{"compound": "La6Sb3Se2S", "space_group": "C2/m", "method": "r2SCAN+rVV10", "intensity reflection coefficient at 450 nm [%]": 32, "intensity reflection coefficient at 550 nm [%]": 29, "intensity reflection coefficient at 633 nm [%]": 27, "intensity reflection coefficient at 650 nm [%]": 27}
{"compound": "KYCu2P2", "space_group": "P-3m1", "method": "r²SCAN", "real permittivity ε′ at 633 nm": 13, "ε″(633 nm)": 16}
{"compound": "Y4N3S", "space_group": "P63/mmc", "method": "r²SCAN", "Y 4d partial density of states at the Fermi level per eV per Y atom": 0.27, "N 2p partial density of states at the Fermi level per eV per N atom": 0.037, "S 3p partial density of states at the Fermi level per eV per S atom": 0.022}
{"compound": "La3Pt2Sn4", "space_group": "C2/m", "method": "r²SCAN", "density of states at the Fermi energy including spin-orbit interaction [per eV per atom]": 0.44}